Computed values

IrIn5 in No. 140 by PBEsol => formation energy -0.11 eV/atom
CaTcF6 in No. 225 by r2SCAN => formation energy -2.89 eV/atom
InGa3Al2N6 in No. 157 by LDA (remark: doubtful: it includes the strain energy of another functional's geometry) => formation energy -1.01 eV/atom
Sc3Co2Pd in P4/mmm by BEEF-vdW (remark: doubtful: it includes the strain energy of another functional's geometry) => formation energy -0.55 eV/atom
BaPd2Al5 in Immm by r2SCAN+rVV10 => formation energy -0.63 eV/atom
BaAgSbSe3 in No. 11 by LDA => formation energy -0.86 eV/atom
BaAgP in P63/mmc by PBEsol => formation energy -0.78 eV/atom
KPbP in No. 186 by r2SCAN+SOC (remark: doubtful: it includes the strain energy of another functional's geometry) => formation energy -0.39 eV/atom